[DFT (r2SCAN)] TiFe2Al5 (space group I4/mmm), (100) surface, 5.9 Å film: DOS within ~0.2 eV of EF = 0.465 states/eV per atom, degree of spin polarisation around EF = -19.59 %, maximum site-projected spin moment = 2.696 Bohr magnetons
[DFT (r2SCAN)] In5S7 (space group C2/m), (110) surface, 3.6 Å film: DOS within ~0.2 eV of EF = 0.402 states/eV per atom
[BEEF-vdW] Zr2AlSi2 (space group Immm, No. 71): DOS within ~0.2 eV of EF = 0.443 states/eV per atom
[hybrid DFT (HSE06)] La2In (space group Pnma), (010) surface, 5.5 Å film: DOS within ~0.2 eV of EF = 1.203 states/eV per atom
[r2SCAN+SOC] Ag2PdSn (space group P-6m2), (11-20) surface, 4.5 Å film (remark: doubtful): DOS within ~0.2 eV of EF = 0.511 states/eV per atom
[DFT (PBEsol)] VMo2B2 (101) surface (space group P4/mbm, No. 127), 5.5 Å film: DOS within ~0.2 eV of EF = 0.582 states/eV per atom
[TASK] PdAg3 (100) surface (space group Pmmn, No. 59), 11.6 Å film: DOS within ~0.2 eV of EF = 0.237 states/eV per atom
[DFT (r2SCAN)] Co2PtNi3 (010) surface (space group Amm2, No. 38), 5.1 Å film: DOS within ~0.2 eV of EF = 0.857 states/eV per atom, degree of spin polarisation around EF = -67.47 %, maximum site-projected spin moment = 2.224 Bohr magnetons
[hybrid DFT (HSE06)] WMo3C4 (100) surface (space group Pmn2_1, No. 31), 4.3 Å film: DOS within ~0.2 eV of EF = 0.443 states/eV per atom
[rev-vdW-DF2] Ti4W (010) surface (space group P2_1/m, No. 11), 9.1 Å film: DOS within ~0.2 eV of EF = 1.609 states/eV per atom
[hybrid DFT (HSE06)] HfPdSb (010) surface (space group Pnma, No. 62), 8.7 Å film: DOS within ~0.2 eV of EF = 0.453 states/eV per atom
[DFT (LDA)] ScCoC2 (space group P4/nmm, No. 129): DOS within ~0.2 eV of EF = 0.181 states/eV per atom
[DFT (PBEsol)] Ga2Sn2Bi (space group I4/mmm), (100) surface, 7.7 Å film (remark: doubtful): DOS within ~0.2 eV of EF = 0.456 states/eV per atom
[r2SCAN+rVV10] CrCuAl (001) surface (space group P4/nmm, No. 129), 8.4 Å film: DOS within ~0.2 eV of EF = 0.545 states/eV per atom
[vdW-DF3-opt2] CaZn3Ge2 (space group C2/m), (100) surface, 7.2 Å film: DOS within ~0.2 eV of EF = 0.318 states/eV per atom
[DFT (PBEsol)] Ni4Zn (10-11) surface (space group R-3m, No. 166), 8.6 Å film: DOS within ~0.2 eV of EF = 1.381 states/eV per atom, degree of spin polarisation around EF = -63.13 %, maximum site-projected spin moment = 0.733 Bohr magnetons
[hybrid DFT (HSE06)] BaAgGaGe2 (space group I-4m2), (100) surface, 9.2 Å film: DOS within ~0.2 eV of EF = 0.282 states/eV per atom
[optB88-vdW] Ca2YAg (110) surface (space group P4mm, No. 99), 7.7 Å film (remark: doubtful): DOS within ~0.2 eV of EF = 1.260 states/eV per atom
[BEEF-vdW] Nb2Ru6B (111) surface (space group Fm-3m, No. 225), 4.5 Å film: DOS within ~0.2 eV of EF = 1.383 states/eV per atom
[DFT (PBEsol)] VBiO3 (100) surface (space group Pnma, No. 62), 11.2 Å film: DOS within ~0.2 eV of EF = 0.595 states/eV per atom, degree of spin polarisation around EF = 86.32 %, maximum site-projected spin moment = 1.518 Bohr magnetons
[DFT (r2SCAN)] BaAuGa2, slab model of the (001) surface, about 14 Å thick (on the ordered crystal's own axes): DOS within ~0.2 eV of EF = 0.536 states/eV per atom
[WC] TiCuSb (001) surface (space group I4/mmm, No. 139), 6.7 Å film: DOS within ~0.2 eV of EF = 0.915 states/eV per atom
[r2SCAN+SOC] TaW3Mo4 (space group Immm), (010) surface, 11.2 Å film: DOS within ~0.2 eV of EF = 0.602 states/eV per atom
[hybrid DFT (HSE06)] Rh2Ge, slab model of the (100) surface, about 11 Å thick, with Au for the outermost Rh: DOS within ~0.2 eV of EF = 0.446 states/eV per atom
[DFT (r2SCAN)] Hf2Si, slab model of the (10-10) surface, about 12 Å thick: DOS within ~0.2 eV of EF = 0.643 states/eV per atom
[MS-B86bl] Sr2PtAl (11-20) surface (space group R3m, No. 160), 6.5 Å film: DOS within ~0.2 eV of EF = 0.846 states/eV per atom
[hybrid DFT (HSE06)] Y5Ag (space group P4/mmm, No. 123): DOS within ~0.2 eV of EF = 1.280 states/eV per atom
[DFT (r2SCAN)] Sc2Pt4AlSi (010) surface (space group Amm2, No. 38), 5.3 Å film (remark: doubtful): DOS within ~0.2 eV of EF = 0.538 states/eV per atom
[hybrid DFT (HSE06)] Au8Ag, slab model of the (110) surface, about 12 Å thick ({100} on the underlying cubic axes): DOS within ~0.2 eV of EF = 0.262 states/eV per atom
[r2SCAN+SOC] HfNb2Se6 (space group C2/m, No. 12), free-standing 2D crystal, 1 layer: DOS within ~0.2 eV of EF = 0.567 states/eV per atom
[r2SCAN+rVV10] Sc2SiS (space group R-3m, No. 166): DOS within ~0.2 eV of EF = 0.273 states/eV per atom, average vF = 4.832 10⁵ m/s
[WC] Sc2Hf2Co3 (10-11) surface (space group R-3m, No. 166), 11.2 Å film: DOS within ~0.2 eV of EF = 0.688 states/eV per atom